DFT results

compound, symmetry, method, remark, total magnetic moment per atom [μB per atom]
Pt2Ge, Fm-3m, r2SCAN meta-GGA, -, 0.00
tetragonal K₂ZnGeSe₄, I-4, r²SCAN+rVV10, -, 0.00
orthorhombic cadmium mercury thiocyanate, I222, r2SCAN meta-GGA, -, 0.00
tetragonal calcium chloride, P4₂/mnm, r²SCAN+rVV10, -, 0.00
hexagonal silver diboride, P6/mmm, r2SCAN meta-GGA, -, 0.00
cubic gallium monochloride, Fm-3m, vdW-DF3-opt2, -, 0.00
rhombohedral antimony telluroiodide, R3m, r²SCAN+rVV10, -, 0.00
rhombohedral Sr₂TiO₃(TeO₃), R3, r2SCAN meta-GGA, -, 0.00
orthorhombic Cs₂CaSiO₄, Cmc2₁, r2SCAN meta-GGA, -, 0.00
orthorhombic Be₂VN₃ (beryllium vanadium nitride), Cmc2₁, r2SCAN meta-GGA, -, 0.00
Li3DySb2, P-3m1, r2SCAN meta-GGA, 4f moments left out, 0.00
hexagonal rubidium, P6₃/mmc, r2SCAN meta-GGA, -, 0.00
monoclinic Pd₂GeSiSe₂, Pc, r²SCAN+rVV10, -, 0.00
Li2SrAg2, I4/mmm, r2SCAN meta-GGA, -, 0.00
hexagonal ThPtP (thorium platinum phosphide), P-6m2, GGA-PBEsol, -, 0.00
rhombohedral Li₄SrSb₂ (lithium strontium antimonide), R-3m, r2SCAN meta-GGA, -, 0.00